First-principles data

low-density a-InGaZnO4 (ρ = 4.75 g/cm³), O atom (bonded to 1 In, 1 Ga and 1 Zn; 3.39 Å from the defect) at interstitial H (charge -1; as a hydroxyl; nearest metals Ga at 2.3 Å, Zn at 2.5 Å, Ga at 2.7 Å, Ga at 2.8 Å and Zn at 3.0 Å) by r2SCAN meta-GGA (remark: such values missed their lab check; a learned potential made the glass; it may ionize in a larger cell; metals trap two of the electrons, and in HSE06 such forms are almost never as stable as charge +1; includes a lasting rearrangement of the glass) -> C_Q (e²qQ/h) of ¹⁷O 5.44 MHz, quadrupole asymmetry parameter η 0.23